HSE06 gives Rh on Zr's site in monoclinic ZrO2 (P21/c) (charge +1, spin 1, about C1 symmetry, nucleus: O with 1 Rh at 2.08 Å and 3 Zr at 2.18 to 2.32 Å, 2.08 Å from the atom with the most spin) a principal ¹⁷O hyperfine value (smallest in size) of -0.43 MHz, a principal ¹⁷O hyperfine value (middle in size) of 0.85 MHz, a principal ¹⁷O hyperfine value (largest in size) of -7.46 MHz and a core-polarization part of the isotropic ¹⁷O hyperfine coupling of 0.94 MHz.
HSE06 predicts that Si on Al's site next to Zn on Al's site in alpha-Al2O3 (R-3c) (charge +1, spin 1/2, about C1 symmetry, nucleus: O with 3 Al at 1.87 to 1.95 Å and 1 Zn at 1.92 Å, 3.91 Å from the atom with the most spin) has a principal ¹⁷O hyperfine value (smallest in size) of 6.18 MHz, a principal ¹⁷O hyperfine value (middle in size) of 6.24 MHz, a principal ¹⁷O hyperfine value (largest in size) of -83.6 MHz and a core-polarization part of the isotropic ¹⁷O hyperfine coupling of 25.0 MHz.